Simulation summary

Sc2ZrMg (Pmmm, #47)
functional: PET-OMat-S (machine-learned potential)
Hill shear modulus: 25.50 GPa
Young's modulus (Voigt–Reuss–Hill average): 65.53 GPa
Poisson's ratio from the Hill-averaged bulk and shear moduli: 0.285
longitudinal sound speed in the polycrystalline material: 4.854 km s⁻¹
polycrystalline transverse sound velocity: 2.661 km s⁻¹
Debye temperature ΘD from the average sound velocity: 307.6 K

Ta2V3Fe (R-3m, #166)
functional: PET-OMat-S (machine-learned potential)
Hill shear modulus: 82.83 GPa
Young's modulus (Voigt–Reuss–Hill average): 218.8 GPa
stiffness matrix element C11: 303.9 GPa
stiffness matrix element C12: 141.3 GPa
stiffness matrix element C13: 156.0 GPa
stiffness matrix element C33: 316.1 GPa

Ag4CuAl5 (P4/mmm, #123)
functional: PET-OMat-S (machine-learned potential)
Hill shear modulus: 14.31 GPa
Young's modulus (Voigt–Reuss–Hill average): 40.82 GPa
stiffness matrix element C11: 128.3 GPa
stiffness matrix element C12: 88.38 GPa
stiffness matrix element C13: 68.29 GPa
stiffness matrix element C33: 125.1 GPa

CdIn2GeSbAs3 (Cm, #8)
functional: PET-OMat-S+D3(BJ) (machine-learned potential)
Hill shear modulus: 24.29 GPa
Young's modulus (Voigt–Reuss–Hill average): 63.16 GPa
highest Γ-point phonon frequency of the simulation cell: 249.6 1/cm
ΔH_mix relative to CdIn2GeAs4 (I-42m) and CdIn2GeSb4 (I-42m): 8.642 meV/atom
Poisson's ratio from the Hill-averaged bulk and shear moduli: 0.300
longitudinal sound speed in the polycrystalline material: 3.911 km s⁻¹

TaCr2N (Cmmm)
functional: MACE-MPA-0 (machine-learned potential)
Hill shear modulus: 93.07 GPa
Young's modulus (Voigt–Reuss–Hill average): 241.6 GPa
Poisson's ratio from the Hill-averaged bulk and shear moduli: 0.298
longitudinal sound speed in the polycrystalline material: 5.506 km s⁻¹
polycrystalline transverse sound velocity: 2.954 km s⁻¹
Debye temperature ΘD from the average sound velocity: 433.4 K

Ba3Pd3Zn3GaSi2 (Cm, #8)
functional: PET-OMAD-S (machine-learned potential)
Hill shear modulus: 19.22 GPa
Young's modulus (Voigt–Reuss–Hill average): 51.52 GPa
highest Γ-point phonon frequency of the simulation cell: 314.2 1/cm
ΔH_mix relative to BaPdZnGa (R3m) and BaPdZnSi (R3m): -0.680 meV/atom
Poisson's ratio from the Hill-averaged bulk and shear moduli: 0.340
longitudinal sound speed in the polycrystalline material: 3.549 km s⁻¹

FeSn4 (I4/mmm, #139)
functional: PET-OMat-S (machine-learned potential)
Hill shear modulus: 34.58 GPa
Young's modulus (Voigt–Reuss–Hill average): 85.58 GPa
highest Γ-point phonon frequency of the simulation cell: 199.1 1/cm
Poisson's ratio from the Hill-averaged bulk and shear moduli: 0.237
longitudinal sound speed in the polycrystalline material: 3.672 km s⁻¹
polycrystalline transverse sound velocity: 2.155 km s⁻¹

ordered NiZr0.5Ti0.5O3 (R3, #146)
functional: rigid-ion Morse (force field)
Hill shear modulus: 73.84 GPa
Young's modulus (Voigt–Reuss–Hill average): 192.6 GPa
highest Γ-point phonon frequency of the simulation cell: 800.0 1/cm
ΔH_mix relative to NiTiO3 (R-3) and NiZrO3 (R-3): 2.813 meV/atom
Poisson's ratio from the Hill-averaged bulk and shear moduli: 0.304
longitudinal sound speed in the polycrystalline material: 7.033 km s⁻¹

Rb2CdFCl3 (Immm, #71)
functional: HSE06 hybrid DFT
Hill shear modulus: 10.26 GPa
Young's modulus (Voigt–Reuss–Hill average): 27.02 GPa
Poisson's ratio from the Hill-averaged bulk and shear moduli: 0.316
longitudinal sound speed in the polycrystalline material: 3.333 km s⁻¹
polycrystalline transverse sound velocity: 1.727 km s⁻¹
Debye temperature ΘD from the average sound velocity: 189.2 K

NbRuP (F-43m, #216)
functional: PET-MAD-S 1.6 (machine-learned potential)
Hill shear modulus: 71.98 GPa
Young's modulus (Voigt–Reuss–Hill average): 190.3 GPa
stiffness matrix element C11: 268.1 GPa
stiffness matrix element C12: 133.5 GPa
stiffness matrix element C44: 75.28 GPa
Poisson's ratio from the Hill-averaged bulk and shear moduli: 0.322

K2MgGeS4 (I-42m, #121)
functional: DFT (PBEsol)
Hill shear modulus: 15.63 GPa
Young's modulus (Voigt–Reuss–Hill average): 39.49 GPa
stiffness matrix element C11: 51.00 GPa
stiffness matrix element C12: 11.71 GPa
stiffness matrix element C13: 9.98 GPa

LiAlSi (F-43m)
functional: PET-OMAD-S (machine-learned potential)
Hill shear modulus: 50.76 GPa
Young's modulus (Voigt–Reuss–Hill average): 121.5 GPa
stiffness matrix element C11: 126.1 GPa
stiffness matrix element C12: 37.22 GPa
stiffness matrix element C44: 55.46 GPa
highest Γ-point phonon frequency of the simulation cell: 400.9 1/cm

InGeS3 (C2/m, #12)
functional: rVV10
Hill shear modulus: 14.86 GPa
Young's modulus (Voigt–Reuss–Hill average): 38.97 GPa
Poisson's ratio from the Hill-averaged bulk and shear moduli: 0.312

ordered InP0.6As0.4 (R3m, #160)
functional: PET-MAD-S 1.6 (machine-learned potential)
Hill shear modulus: 27.16 GPa
Young's modulus (Voigt–Reuss–Hill average): 70.98 GPa
stiffness matrix element C11: 103.7 GPa
stiffness matrix element C12: 42.75 GPa
stiffness matrix element C13: 36.55 GPa
stiffness matrix element C33: 111.7 GPa

RbClF2 (C2/m, #12)
functional: r2SCAN meta-GGA
Hill shear modulus: 4.07 GPa
Young's modulus (Voigt–Reuss–Hill average): 10.99 GPa
Poisson's ratio from the Hill-averaged bulk and shear moduli: 0.350
longitudinal sound speed in the polycrystalline material: 2.542 km s⁻¹
polycrystalline transverse sound velocity: 1.220 km s⁻¹

In2ZnSnN4 (Pm)
functional: DFT (PBEsol)
Hill shear modulus: 57.35 GPa
Young's modulus (Voigt–Reuss–Hill average): 151.0 GPa
Poisson's ratio from the Hill-averaged bulk and shear moduli: 0.317
longitudinal sound speed in the polycrystalline material: 5.633 km s⁻¹
polycrystalline transverse sound velocity: 2.919 km s⁻¹
Debye temperature ΘD from the average sound velocity: 399.0 K